TASK gives an atomically thin sheet of NiO2 (two monolayers stacked with a 180° twist, oxygen above oxygen) an IP of 8.55 eV.